crystal, functional, remark, adsorption energy relative to the free atom (negative = bound) [eV]
lone Cu adatom on an Mo-doped Cu(111) surface (1/4 of top-layer sites substituted), PBEsol, the same calculation in r2SCAN+rVV10 missed its lab check on metal adatoms; the added element's arrangement is assumed, -3.271
single W adatom on one layer of pseudomorphic Pt on Ru(0001), r²SCAN+rVV10, this method missed its lab check on metal adatoms; the added element's arrangement is assumed, -4.390
single Cu adatom on the Mo(110) surface alloy with 25 at.% Co in the outermost layer, PBEsol, the same calculation in r2SCAN+rVV10 missed its lab check on metal adatoms; the added element's arrangement is assumed, -3.919
a single Cu adatom on W(110) with Ag in a quarter of its top layer, RPBE, the same calculation in r2SCAN+rVV10 missed its lab check on metal adatoms; the added element's arrangement is assumed, -3.166